DD-RSH-CAM gives interstitial As in Ge4Se3S [P-1] (an ordered alloy) a minimum As–S interatomic distance in charge state +3 of 2.27 Å, a minimum As–Se interatomic distance in charge state +1 of 2.37 Å and a minimum As–S interatomic distance in charge state -1 of 2.19 Å.
r2SCAN+rVV10 predicts that S-site As in wurtzite cadmium sulphide has a minimum As–S interatomic distance in charge state +3 of 2.32 Å, a displacement of As from the lattice site in charge state +3 of 2.19 Å, a minimum As–Cd interatomic distance in charge state 0 of 2.56 Å and a displacement of As from the lattice site in charge state 0 of 0.05 Å.
HSE06 predicts that an As interstitial defect in CdI2-type hafnium disulphide (remark: the guest may have taken a host atom's site) has a minimum As–S interatomic distance in charge state +3 of 2.29 Å.
HSE06 predicts that As on Se's site in Zn4SeS3 [P-43m] (an ordered alloy) has a minimum As–S interatomic distance in charge state +1 of 2.37 Å, a displacement of As from the lattice site in charge state +1 of 0.70 Å, a minimum As–Zn interatomic distance in charge state 0 of 2.39 Å and a displacement of As from the lattice site in charge state 0 of 0.06 Å.
HSE06 gives an As interstitial defect in 2H-molybdenum disulphide [P63/mmc, hexagonal] a minimum As–S interatomic distance in charge state +3 of 2.45 Å, a minimum As–S interatomic distance in charge state +2 of 2.46 Å, a minimum As–S interatomic distance in charge state +1 of 2.47 Å and a minimum As–S interatomic distance in charge state -1 of 2.04 Å.